GGA-PBEsol gives neutral antisite Y on the In sublattice (site 1 of 2) in rhombohedral KYIn2Br6 [R3] (30 atoms per supercell) an average outward displacement of the defect's nearest neighbors of -0.387 Å and a largest atomic shift in the host crystal of 0.900 Å.

HSE predicts that monoclinic Sr3Cu4Al2(110) surface [C2/m] (thickness t = 8.0 Å) has an average DOS within approximately ±0.2 eV of the Fermi level of 0.534 states/eV per atom.

AM05 predicts that substitutional Br in α-tin [Fd-3m] (sublattice concentration 1/32) (remark: doubtful: it includes the strain energy of another functional's geometry) has a substitution energy of 0.8 eV.

GGA-PBEsol predicts that hexagonal titanium digermanide(11-20) surface [P6_222] (thickness t = 10.6 Å) has an average DOS within approximately ±0.2 eV of the Fermi level of 0.658 states/eV per atom.

r2SCAN+SOC predicts that Ca substituting for Ta (12-fold site) in Ta3B2 [P4/mbm] (1 in 18) has a substitution energy of 4.6 eV.

PET-OMAD-S+D3(BJ) (machine-learned potential) predicts that monoclinic Hf3Zr2S5Se5 [Cm] has a V/N of 21 Å³/atom.

r²SCAN gives cubic Sr2InSn(110) surface [Fm-3m] (thickness t = 11.3 Å) a surface formation energy of 0.5 J/m^2.

r²SCAN gives trigonal Co4PdNi(11-20) surface [P3m1] (thickness t = 6.3 Å) a work function of 4.5 eV.

mBEEF gives Pt replacing Hf in c-hafnium(IV) nitride (sublattice concentration 1/12) (remark: doubtful: it includes the strain energy of another functional's geometry) a substitution energy of 7.2 eV.

LDA predicts that neutral antisite Ga on the Al sublattice (site 2 of 2) in monoclinic GaAl2B3N6 [Pm] (24-atom cell, μi = μi(pure element)) (remark: doubtful: it includes the strain energy of another functional's geometry) has a formation energy of 1.8 eV.

LDA predicts that the (001) surface of InHBr [C2/m] (13.4 Å film) has an ionization potential (IP) of 5.4 eV.

LDA gives trigonal NiSiP2(11-20) surface [P3m1] (thickness t = 8.6 Å) a calculated band-gap energy of 0.0 eV.

PET-OMat-S (machine-learned potential) predicts that tetragonal Ti2Ga5 [P4/mbm] has a V/N of 17 Å³/atom.

GGA-PBEsol predicts that a neutral Ta vacancy in orthorhombic TaNbFe2B2 [Amm2] (30-atom cell, μi = μi(pure element)) has a formation energy of 5.1 eV.

r²SCAN predicts that monoclinic CoPd2(001) surface [C2/m] (thickness t = 5.9 Å) (remark: doubtful: this method may have relaxed the cell to another structure than the given one) has a work function of 4.6 eV.

HSE predicts that a neutral Sr vacancy in tetragonal SrZnSb2 [I4/mmm] (40-atom cell, μi = μi(pure element)) (remark: doubtful: it includes the strain energy of another functional's geometry) has a formation energy of 3.5 eV.

r2SCAN+SOC predicts that Zn replacing Al (site 3 of 4) in trigonal NbMoCoAl9 [P312] (sublattice concentration 1/27) has an average DOS within approximately ±0.4 eV of the Fermi level of 0.627 states/eV per atom.

SOGGA gives a neutral interstitial H atom in trigonal CsK2ScP2O8 [P-3m1] (28-atom cell, μi = μi(pure element)) (remark: doubtful: it includes the strain energy of another functional's geometry) a formation energy of 2.6 eV.

GW (G0W0@HSE06) predicts that monoclinic Cu2AlGaBr8 [C2] has a strong-absorption onset (α = 10 μm⁻¹) of 4.853 eV, a R at 589 nm of 9.664 %, a refractive index n (λ = 589 nm) of 1.902, an optical extinction coefficient at a wavelength of 589 nm of 0.000, a refractive index n (λ = 193 nm) of 2.346 and an optical extinction coefficient at a wavelength of 193 nm of 0.150.

GGA-PBEsol predicts that trigonal MgCd3STe3(11-20) surface [P3m1] (thickness t = 11.1 Å) has an EA of 3.8 eV.

HSE predicts that Sb replacing Si (next to 4 Mo, 3 Si and 3 Ti) in monoclinic Ti4Mo2Si5 [C2/c] (sublattice concentration 1/20) (remark: doubtful: it includes the strain energy of another functional's geometry) has a substitution energy of 1.9 eV.

GGA-PBEsol predicts that a neutral Si-on-Cu antisite in TbCuSi [P63/mmc] (24-atom cell, from the pure elements) has a formation energy of -0.4 eV.

SOGGA predicts that Pd replacing Cu in orthorhombic Pt3AgCu2Al2 [Pmmm] (sublattice concentration 1/8) has a substitution energy of -0.4 eV.

GGA-PBEsol predicts that Sr2SbSnAs [P-1] has a calculated largest Eg near the Fermi energy of 0.254 eV and a calculated E_gap (HOMO-LUMO) of 0.254 eV.